Calculated properties

Calculations on layered hexagonal GaN alloyed with Mg and Ti (8.33% and 8.33% of the cation sublattice, respectively), flat layers imposed (clamped to the wurtzite phase's (0001) plane at -2% biaxial strain, one quasi-random Ga40Mg4Ti4N48 cell) with HSE06 on r2SCAN+rVV10 geometries (remark: not checked against measurements) yield a VBM relative to the wurtzite film's VBM (anion-aligned) of 0.17 eV and a lowest unoccupied eigenvalue with the wurtzite film's set to zero (anion alignment) of 0.49 eV.
Calculations on Cd-doped layered hexagonal ZnO (25% of cation sites, layers held flat) (clamped to the wurtzite phase's (0001) plane at +1% biaxial strain, one quasi-random Zn36Cd12O48 cell) with HSE06 on r2SCAN+rVV10 geometries (remark: not checked against measurements) yield a VBM relative to the wurtzite film's VBM (anion-aligned) of 0.06 eV and a lowest unoccupied eigenvalue with the wurtzite film's set to zero (anion alignment) of 0.35 eV.
Calculations on layered hexagonal GaN alloyed with Ca and Ti (8.33% and 8.33% of the cation sublattice, respectively), flat layers imposed (clamped to the wurtzite phase's (0001) plane at -2% biaxial strain, one quasi-random Ga40Ca4Ti4N48 cell) with HSE06 on r2SCAN+rVV10 geometries (remark: not checked against measurements) yield a VBM relative to the wurtzite film's VBM (anion-aligned) of 0.05 eV and a lowest unoccupied eigenvalue with the wurtzite film's set to zero (anion alignment) of 0.01 eV.